Simulation summary

Calculations on tetragonal CoCrSbO<sub>6</sub> (space group P4<sub>2</sub>nm, No. 102) with r2SCAN+U shifted to the HSE06 gap yield an ordinary index n<sub>o</sub> at 589 nm (E ⊥ c) of 2.72 and a RI at 589 nm (along c) of 2.98.

Calculations on monoclinic Li<sub>2</sub>Mn(SO<sub>4</sub>)<sub>2</sub>·2H<sub>2</sub>O (space group P2<sub>1</sub>/c, No. 14) with r2SCAN+U+rVV10 yield an intralayer electron effective mass of 0.62 m_0, an n-type DOS effective mass of 0.61 m_0, an effective DOS N<sub>c</sub> (T = 300 K) of 1.2e+19 cm⁻³, a spacing of the two lowest conduction bands in the spin channel of the CBM of 0.23 eV, a m<sub>h</sub> of 42 m_0 and a hole effective mass parallel to the layers of 36 m_0.

With r2SCAN+rVV10, we obtain for monoclinic Ca<sub>3</sub>SbP (space group Cm, No. 8) a mean Bader atomic volume of calcium of 16.2 Å^3, a mean Bader atomic volume of antimony of 59.2 Å^3 and a mean Bader atomic volume of phosphorus of 47.3 Å^3.

Calculations on beta-vanadium oxysulfate (space group Pnma, No. 62) with r2SCAN+U yield a m<sub>e</sub>*[100] of 0.95 m_0, an electron effective mass along [010] of 1.6 m_0 and an electron effective mass along c of 34 m_0.